an O vacancy with added S near the interface of amorphous HfO2 on amorphous InGaZn4O7, 0.6 Å into the amorphous InGaZn4O7 from interface 1 by HSE06 (remark: one site in one model; shallow levels aren't counted; includes a wider rearrangement of the stack) => most stable defect charge state with the Fermi energy at the amorphous InGaZn4O7 valence-band edge 4 e, equilibrium defect charge in the n-type limit, EF = EC of amorphous InGaZn4O7 0.00 e
oxygen vacancy (V_O) close to the interface between amorphous Al2O3 and amorphous InGaZn4O7, 0.2 Å from interface 1 in a-Al2O3, coordinated by 1 Al, 1 Ga and 2 Zn by TASK (remark: one site in one model; shallow levels aren't counted; a nearby site is lower; a lower state of another sort isn't counted; a lower structure may be missing) => most stable defect charge state with the Fermi energy at the amorphous InGaZn4O7 valence-band edge 2 e, equilibrium defect charge in the n-type limit, EF = EC of amorphous InGaZn4O7 0.00 e